Crystal  Space group  Case  Method  Remark  Result
polar orthorhombic zirconium oxide  -  gold replacing zirconium (Au_Zr)  DFT-r2SCAN  -  shortest Au–O bond length, q = -3 2.07 Å; displacement of Au from the lattice site in charge state -3 1.06 Å
alpha-quartz SiO2  P3221  Au on Si's site  DFT-HSE06  this charge state isn't settled  shortest Au–O bond length, q = -2 1.97 Å; displacement of Au from the lattice site in charge state -2 0.81 Å; shortest Au–O bond length, q = -3 2.01 Å; displacement of Au from the lattice site in charge state -3 0.74 Å; shortest Au–O bond length, q = -5 2.14 Å; displacement of Au from the lattice site in charge state -5 0.85 Å
rhombohedral perovskite lanthanum aluminum oxide  -  gold replacing aluminum (Au_Al)  DD-RSH-CAM  this charge state isn't settled  shortest Au–O bond length, q = +2 1.94 Å; displacement of Au from the lattice site in charge state +2 0.00 Å; shortest Au–O bond length, q = +1 1.96 Å; displacement of Au from the lattice site in charge state +1 0.00 Å; shortest Au–O bond length, q = 0 2.08 Å; displacement of Au from the lattice site in charge state 0 0.00 Å
monoclinic gallia  -  gold replacing gallium (Au_Ga), Wyckoff position 4i, 6-fold coordinated by O, average bond length 2.00 Å  DD-RSH-CAM  -  shortest Au–O bond length, q = +2 1.95 Å; displacement of Au from the lattice site in charge state +2 0.07 Å; shortest Au–O bond length, q = +1 1.97 Å; displacement of Au from the lattice site in charge state +1 0.06 Å; shortest Au–O bond length, q = 0 1.97 Å; displacement of Au from the lattice site in charge state 0 0.06 Å
monoclinic hafnium dioxide  P21/c  interstitial gold atom (Au_i)  DFT-HSE06  this charge state isn't settled  shortest Au–O bond length, q = -2 2.30 Å; shortest Au–O bond length, q = -3 2.30 Å
ZnInGaO4  R3m  Au on Zn's site  DD-RSH-CAM  -  shortest Au–O bond length, q = +2 1.98 Å; displacement of Au from the lattice site in charge state +2 0.39 Å; shortest Au–O bond length, q = +1 2.00 Å; displacement of Au from the lattice site in charge state +1 0.43 Å; shortest Au–O bond length, q = 0 2.08 Å; displacement of Au from the lattice site in charge state 0 0.09 Å